Simulation summary

SrNi2SnSb (P4/nmm)
functional: r2SCAN
N(EF): 0.53 per eV per atom

Sc12Ni6Pt (Im-3)
functional: r2SCAN
net magnetization: 0.2 Bohr magnetons per atom